First-principles data

When hexagonal SnGa5Sr3Ba2 (P-6m2, No. 187) is calculated with r2SCAN, the cell volume per atom is 28.9 Å³ per atom.